Calculated properties

At the MACE-MPA-0+D3(BJ) (machine-learned potential) level, trigonal selenium (No. 154) (-1% uniaxial strain along [0001]) (remark: doubtful: it relaxed to a cell whose proportions differ from the given one's by over 8%) shows an energy relative to the unstrained structure of 0.279 meV/atom and an applied uniaxial stress (σ > 0 for tension) of -0.307 GPa.